First-principles data

Calculations on a chlorine–aluminum defect pair (Cl_C–Al_Si) in 4H-SiC in #186 (4H polytype, charge +1, spin 1/2, on the hexagonal site of C and the hexagonal site of Si, about Cs symmetry, nucleus: Cl with 3 Si at 2.24 to 2.48 Å and 1 Al at 2.30 Å, part of the defect, 2.48 Å from the atom with the most spin) with DD-PBE0 on HSE06 geometries (remark: the isotropic part lacks core polarization) yield a ³⁵Cl isotropic hyperfine coupling constant of 71.6 MHz and a ³⁵Cl dipolar hyperfine constant T (A∥ = a_iso + 2T) of 1.92 MHz.
With DFT-HSE06, we obtain for Cl on O's site next to Ge on Zr's site in monoclinic ZrO2 in P21/c (charge 0, spin 1/2, on the O site with 3 Zr at a mean 2.09 Å, about C1 symmetry, nucleus: Cl with 1 Ge at 2.43 Å, 2 Zr at 2.44 to 2.53 Å and 2 O at 2.71 to 2.72 Å, part of the defect, 2.43 Å from the atom with the most spin) (remark: this charge is never the stable one; the isotropic part lacks core polarization; in a test radical the isotropic part was over 25% off the all-electron value) a ³⁵Cl isotropic hyperfine coupling constant of 96.1 MHz and a ³⁵Cl dipolar hyperfine constant T (A∥ = a_iso + 2T) of 13.1 MHz.